Simulation summary

Crystal & Symmetry & Method & Modulus of elasticity in shear [GPa] & E [GPa] \\
\hline
Nb₂SnSeS₄ & P-1 & r2SCAN+rVV10 & 17 & 46 \\
SnSr₂Se₃ & C2/c & DFT-r2SCAN & 28 & 69 \\
TiNiCuSn & F-43m & DFT-r2SCAN & 48 & 130 \\
Al₁₄Pd₃₂Ta₃TiZr₈ & Cmm2 & DFT-r2SCAN & 65 & 173 \\